Q: What does revPBE+D3(BJ) give for a two-dimensional crystal of MgCd2Cl6 in P-31m (3L) (remark: doubtful)?
A: The harmonic average of the effective mass of holes over crystal directions is 1.447 m_0.

Q: What does PBE+D4 give for the (111) surface of antifluorite Rb2S in Fm-3m (13.6 Å film)?
A: The computed smallest direct gap is 2.036 eV.

Task: estimate the MACE-MPA-0 (machine-learned potential) result for Al2InGaN2As2 in Cmm2 (remark: doubtful: it relaxed to a cell whose proportions differ from the given one's by over 8%).
Answer: atomic volume 17.3 Å3/atom

Q: What does LDA give for TiCuAl4 in P4/nmm?
A: The density of states within about 0.4 eV of the Fermi energy is 0.701 states/eV per atom.

Task: estimate the PBEsol result for the Cd(Al) defect (site 1 of 2) in Ga3AlAs4 in Cm (1-in-4 replacement).
Answer: ΔE_sub 1.30 eV

Task: estimate the GLLB-SC result for ZnCd2WN4 in Pc.
Answer: m_e* 0.69 m_0

Task: estimate the PBE result for a thin film exposing the (110) face of AlP (approximately 12 Å thick, with Sb on the outermost P sites) (remark: doubtful).
Answer: electron work function 4.34 eV

Task: estimate the SevenNet-0 (machine-learned potential) result for the (11-20) MgHgSe2 surface in R3m (film 4.3 angstroms in thickness).
Answer: surface energy per unit area 0.22 J/m^2

Task: estimate the PBE result for the (0001) HfZr3 surface in P6_3/mmc (film 10.2 angstroms in thickness).
Answer: surface energy per unit area 1.77 J/m^2

Task: estimate the PBEsol result for the (11-20) NbMoN2 surface in P-6m2 (film 4.4 angstroms in thickness).
Answer: surface energy per unit area 2.18 J/m^2

Q: What does r²SCAN give for the (10-10) surface of hcp Pd in P63/mmc (7.1 Å film)?
A: The computed E_gap is 0.00 eV.
Measurements on bulk Pd (phase not stated) find a band gap of 0 eV (a metal, no gap).

Q: What does PBE+D3(BJ) give for Al3GaTe2Se2 in P3m1?
A: The enthalpy of formation is -0.45 eV per atom.

Task: estimate the PBE0+D3(BJ) result for ScInAlN3 in P3m1.
Answer: computed E_gap 3.63 eV

Task: estimate the LAK result for the Sb(Se) defect in HfSe2 in P-3m1 (1-in-18 doping, with -3% equibiaxial strain parallel to (0001)).
Answer: computed E_LUMO − E_HOMO 0.000 eV

Q: What does MACE-MPA-0 (machine-learned potential) give for the v(Si)[0] defect (site 3 of 6) in MoSi3C4 in Cm (relative to the pure elements, supercell of 32 atoms)?
A: The formation energy is 4.85 eV.

Task: estimate the LDA result for Pd5CdAs in P4/mmm.
Answer: density of states within about 0.4 eV of the Fermi energy 0.361 states/eV per atom

Q: What does r²SCAN give for the Ni(Li) defect in LiSrTiH6 in F-43m (1-in-4 replacement) (remark: doubtful)?
A: The unit-cell edge length a is 7.544 Å, the mean distance between the dopant and its 6 nearest neighbours is 1.755 Å and the relative variation of the volume per atom is -3.635 %.

Task: estimate the PBEsol result for TaNb2Al9 in Immm.
Answer: atomic volume 15.7 Å3/atom

Q: What does r²SCAN give for Cd3S2Se in I-4m2?
A: The atomic volume is 26.5 Å3/atom.

Task: estimate the SevenNet-0 (machine-learned potential) result for the (111) fluorite-type NiSi2 surface (film 15.6 angstroms in thickness).
Answer: surface energy per unit area 0.77 J/m^2

Task: estimate the PBEsol result for MgFe2O4 in I4_1/amd.
Answer: unit-cell edge length a 5.908 Å and unit-cell edge length c 8.591 Å

Q: What does PBE give for the (110) GeSe2 surface in I-42d (film 8.5 angstroms in thickness)?
A: The surface energy per unit area is 0.40 J/m^2.

Task: estimate the PBE+D3 result for the (110) α-CuInSe2 surface (film 8.2 angstroms in thickness).
Answer: electron affinity (EA) 4.26 eV
When CuInSe2 (I-42d) is measured, the electron affinity is 4.58 eV.

Q: What does PBE give for the Bi(Nb) defect in HfNbCN in R3m (1-in-7 replacement)?
A: The density of states within about 0.4 eV of the Fermi energy is 0.294 states/eV per atom.

Q: What does PBEsol0 give for the (11-20) SiGe surface in P3m1 (4.0 Å thick hydrogen-passivated film)?
A: The computed E_gap is 3.46 eV.
When Si0.5Ge0.5 (alloy, amorphous) is measured, the optical gap is 1.45 eV (film, hydrogenated a-Si,Ge:H, about 50 at.% Ge, glow discharge, Tauc plot).

Q: What does SevenNet-0 (machine-learned potential) give for MgCd2Zn3O6 in R3?
A: The atomic volume is 13.8 Å3/atom.

Q: What does SevenNet-l3i5 (machine-learned potential) give for a neutral Mg vacancy in rutile MgF2 in P42/mnm (24-atom cell, Mg-rich)?
A: The formation energy is 12.39 eV.

Q: What does WC give for the (111) Rb2OsBr6 surface in Fm-3m (film 17.9 angstroms in thickness)?
A: The magnetic moment per atom is 0.22 μB per atom.

Q: What does HSE06@PBE give for the (110) BNbO4 surface in I4_1/amd (film 8.7 angstroms in thickness)?
A: The electron affinity (EA) is 4.22 eV.

Task: estimate the PBE result for the Cu(Al)[0] defect in AlCu in R-3m (32 atoms per supercell).
Answer: mean radial displacement of the defect's first coordination shell (positive outward) -0.021 Å and max. displacement of host atoms 0.056 Å

Task: estimate the PBE+D3(BJ) result for the (11-20) surface of MgSnN2 in R3m (5.1 Å film).
Answer: electron affinity (EA) 4.73 eV

Q: What does PBE+D4+U give for the (010) Mg4ZnO5 surface in Immm (film 8.4 angstroms in thickness)?
A: The VBM depth below vacuum is 5.12 eV.